Simulation summary

According to r2SCAN+rVV10, a (1 0 2)-oriented CsCd4As3 surface (P4/mmm) (top layer Cd, then Cd and As) has a surface energy γ of 0.46 J m⁻².